crystal, case, functional, remark, net spin moment (charge state +1) [μB], "length of the H atom's shortest bond, to N (charge state +1) [Å]", intrinsic atomic orbital (IAO) charge of the H atom (charge state +1) [e]
an O vacancy with added H near the interface of nitrided SiO2 on the polar faces of 4H-SiC, "0.6 Å into the amorphous SiO2 from interface 2, the C face, (000-1), of 4H-SiC against nitrided SiO2", HSE06 hybrid DFT, one site in one model; the passivant doesn't stay bonded at the defect, 0.00, 1.029, 0.34